DFT results

At the HSE06 hybrid DFT level, orthorhombic HfSi2C3 (Pmm2) shows a theoretical band gap of 1.11 eV.
At the r2SCAN meta-GGA level, B19 TiPd (Pmma) (+1.12% shear strain between [001] and [100]) shows an avg. NN distance rNN of 2.716 angstrom, a min. Ti–1NN distance of 2.716 angstrom and a longest Ti bond length in the first coordination shell of 3.053 angstrom.
At the r2SCAN meta-GGA level, tetragonal Au-In-Sn compound Au2InSn3 (P-4m2) shows a density of 9.645 g/cm^3, an avg. NN distance rNN of 2.889 angstrom, a unit-cell parameter a of 4.732 angstrom, a length of lattice vector c of 6.649 angstrom and an average distance from the Sn site to the atoms in its nearest-neighbour shell of 3.042 angstrom.
At the HSE06 hybrid DFT level, tetragonal magnesium cadmium telluride (MgCdTe2) (P-4m2) ((001) plane strained biaxially by -1.2%) shows a theoretical band gap of 2.31 eV.
At the SCAN+rVV10 level, YGaH6 (R-3m) (+1% biaxial strain in the (0001) plane) shows a theoretical band gap of 0.00 eV.
At the HSE06 hybrid DFT level, trigonal strontium cadmium zinc silicide (SrCdZn2Si2) (P-3m1) shows a theoretical band gap of 0.00 eV.
At the r2SCAN meta-GGA level, orthorhombic La-Ta-Nb-Au compound La2TaNb3Au4 (C222) shows an average volume per atom of 21.9 Å³ per atom.
At the r2SCAN+D3(BJ)-ATM level, trigonal scandium aluminum fluoride (Sc2AlF9) (P-3m1) (remark: doubtful) shows a directional harmonic mean hole mass ⟨1/mh*⟩⁻¹ of 3.151 m_0.